Computed values

formula & space group & case & functional & remark & theoretical bandgap energy [eV] & measured \\
\hline
ordered Sc₀.₇₅Al₀.₂₅N & Cmmm & +2% [001] uniaxial strain, lateral dimensions fixed & HSE06 & - & 1.23 & - \\
Si₄CGe₃ & Pm & +3.6% axial strain in the [001] direction & HSE06 & doubtful: the step to a band edge, which was taken from another method's bands, may not hold here & 0.00 & - \\
Sr₃HfTi₂O₉ & P4/mmm & +0.8% equibiaxial strain in (110) & r2SCAN & - & 2.18 & - \\
ordered YIn₀.₅Ga₀.₅O₃ & P6̄m2 & +3% equibiaxial strain in (0001) & HSE06@PBE & - & 3.81 & - \\
ordered Ba₀.₅Ca₀.₅TiO₃ & P4/mmm & +1% [110] uniaxial strain, lateral dimensions fixed & B3LYP & - & 3.54 & - \\
ScGaN2 & P3m1 & - & PBEsol+SOC & - & 2.11 & - \\
MgCl₂ & P4₂/mnm & -1% equibiaxial strain in (001) & HSE06@PBE & - & 5.99 & unstrained MgCl2 (R-3m): band gap = 9.2 eV \\
cadmium thiogallate (CdGa₂S₄) & - & - & PBEsol & - & 2.10 & band gap = 3.44 eV (298 K, direct; nature of gap disputed, absorption) \\